{"formula": "W2Hf2SeSTe6", "sg": "Pm", "case": "on the lattice of W2Mo2SeSTe6", "xc": "rev-vdW-DF2", "density of states within about 0.4 eV of the Fermi level [states/eV per atom]": 0.448}